Simulation summary

DFT-HSE06 gives vanadium manganese hydride (VMnH4) in #141 a calculated E_gap of 0.00 eV. DFT-HSE06 predicts that cesium cerium fluoride (Cs2CeF6) in #63 has a calculated E_gap of 4.59 eV.